monoclinic In2Pd8Sb (C2/m, no. 12) by r2SCAN → electrons per atom (filled shells, Pd 4d) 9.4, band centre from the Fermi level (filled shells, Pd 4d) -2.78 eV, electrons per atom (filled shells, In 5s) 1.1, band centre from the Fermi level (filled shells, In 5s) -6.40 eV, electrons per atom (filled shells, In 5p) 2.0, band centre from the Fermi level (filled shells, In 5p) -3.66 eV
CsAgLaCl5 (C2/c) by r2SCAN+rVV10 → formation energy -2.12 eV per atom
tetragonal Al2NiSc3 (P4/mmm, no. 123) by r2SCAN → interband ε2 (0.5 eV) 50, interband ε2 (0.75 eV) 31, interband ε2 (1 eV) 31, interband ε2 (1.25 eV) 23, interband ε2 (1.5 eV) 24, interband ε2 (2 eV) 20
tetragonal AlRh8 (I4/mmm, no. 139) by r2SCAN → unscreened plasma energy of free electrons 4.66 eV, least unscreened plasma energy over polarisations 4.51 eV, lowest plasmon 22.66 eV, plasmonic quality −ε1/ε2 at 633 nm 0.87, sunlight absorbed by an opaque piece 21 %, daylight through a 10 nm film 13 %
rhombohedral InPtPdLa (R3m, no. 160) by r2SCAN → electrons per atom (filled shells, La 5d) 2.0, band centre from the Fermi level (filled shells, La 5d) -2.73 eV, electrons per atom (filled shells, La 4f) 0.2, band centre from the Fermi level (filled shells, La 4f) -2.31 eV, electrons per atom (filled shells, Pd 4d) 9.3, band centre from the Fermi level (filled shells, Pd 4d) -3.13 eV
cubic InNiCoMn (F-43m, no. 216) by r2SCAN → magnetic moment 1.31 μB per atom
Sr6Te3SeS2 (C2/m) by HSE06 → theoretical least direct gap 3.04 eV, theoretical band gap with spin-orbit coupling 2.18 eV, theoretical least direct gap with spin-orbit coupling 2.94 eV
tetragonal Au4BaAs3 (P4/mmm, no. 123) by r2SCAN → reflectance (450 nm) 52 %, reflectance (550 nm) 53 %, reflectance (633 nm) 51 %, reflectance (650 nm) 51 %
trigonal Tl2S (dithallium sulfide) (P31m, no. 157) by r2SCAN+rVV10 → mean Bader basin volume (Tl) 29.8 Å³, mean Bader basin volume (S) 27.3 Å³
ZrNb2Sb (Cmcm) by r2SCAN → interband ε2 (3 eV) 18, interband ε2 (5 eV) 12
tetragonal Fe2Y3 (P4/mbm, no. 127) by r2SCAN → volume 24.0 Å³ per atom
orthorhombic ZnRuLa2 (Amm2, no. 38) by r2SCAN → formation energy -0.26 eV per atom